Crystal  System  Functional  Remark  Result
amorphous InZnO_x (In/Zn = 1/5)  Zn atom (bonded to 5 O; to 4 O without the defect; 3.05 Å from the defect) at an O vacancy (charge +2; the missing O was bonded to 3 In; nearest metals In at 2.1 Å, In at 2.3 Å, In at 2.9 Å, Zn at 2.9 Å and Zn at 3.1 Å)  r²SCAN  not checked against measurements; a learned potential made the glass; includes a lasting rearrangement of the glass; without the cell's charged background, about 0.2 eV higher per unit of positive charge; with the core hole its sign may differ  initial-state Zn 1s core-level binding energy shift relative to the Zn average in the defect-free film -0.18 eV; initial-state zinc 1s core-electron binding energy minus that of the same atom without the defect -0.37 eV
a-SiO$_{2}$ functionalized with OH at 4.1 groups/nm²  N atom (bonded to 2 C and Al; accepting an H bond from O) of intact adsorbed Al(NMe2)3, surface coverage 0.69 nm⁻²  HSE06 ΔSCF on r²SCAN+rVV10 geometries  not checked against measurements; one small patch, and a learned potential made the glass; the surface is metastable, as it has a lower form; at best metastable, as a reacted form is lower  N 1s core-electron binding energy shift (ΔCEBE) from N bonded to 2 C and Al in an isolated Al(NMe2)3 molecule 0.59 eV
monoclinic HfO$_{2}$  B substituting for Hf  HSE06  a further charge may be stable; not checked against measurements  highest thermodynamically stable charge state 3 e; minimum stable charge q$_{min}$ -1 e
gas-phase dissociation ZrCl2(NMe2)2⁻ → ZrCl(NMe2)2 + Cl⁻  -  ωB97M-V//ωB97X-D3(BJ)  not checked against measurements  D(0 K) 2.20 eV